First-principles data

Hf4AlC2Se [P-6m2]; TASK; DOS within ~0.2 eV of EF 0.166 states/eV per atom
Sc2GeSe [R-3m], +2.25% shear strain between [0001] and [1-100]; HSE06 hybrid DFT; DOS within ~0.2 eV of EF 0.122 states/eV per atom; energy relative to the unstrained structure 2.103 meV per atom; shear stress τ 1.447 GPa